DFT results

r²SCAN predicts that Ag16 Cd8 O32 Pt1 Si7 (P1) has a magnetic moment of 0.00 μB per atom.

r²SCAN gives a (010) slab of Ca1 Mn3 O12 Sr3 Ti1 (Pma2) (remark: may be polar) a γ_surf of 1.24 J m-2.

G0W0 from r2SCAN (with r2SCAN's spin-orbit coupling added) gives Ag2 Hg1 Se3 Si1 Te1 (P1) a calculated G0W0+SOC direct band gap of 1.62 eV and a calculated ΔE_g (direct minus fundamental, SOC-corrected G0W0) of 0.00 eV.

HSE06 gives O8 Pb3 Si1 (P3₂21) a calculated band gap E_g of 0.19 eV.

r²SCAN predicts that Nb5Ir (Cmmm) has a bulk modulus of 212 GPa.

r²SCAN predicts that Mg3Zn11 (P-6m2) has a ρ of 5.99 g/cm³, an energy above the convex hull of competing phases of 97 meV per atom, an E_coh per atom of 1.53 eV atom⁻¹ and a density of states at the Fermi level of 0.28 per eV per atom.

r²SCAN gives Li2 Ni1 O4 Si1 (Pmn2₁) a cell volume per atom of 9.9 Å³ per atom.

r²SCAN predicts that a (31-1) slab of Ga3 Ni1 Zr2 (Cm) (remark: on the ZrNi side of (31−1), next to Ni and Zr) has an E_FS(NH₃ dissociation, adjacent fragments, r²SCAN) of -1.73 eV.

r²SCAN gives Bi1 Te1 Ti3 (P2₁/m) a shear elastic modulus of 36 GPa and a Young's modulus of 91 GPa.

r²SCAN predicts that a (321) slab of Ga1 Nb6 Sn1 (Pm-3) has a vacuum work function of 3.93 eV.

r2SCAN+rVV10, against HSE06's band edges predicts that magnesium in an interstitial position (Mgᵢ) in Bi2 O1 S2 (P4/nmm) has a depth of the deepest CTL from the closest band edge of 0.02 eV.

r²SCAN gives a (110) slab of Hf1 Sc1 Si2 (Amm2) a γ_surf of 1.51 J m-2.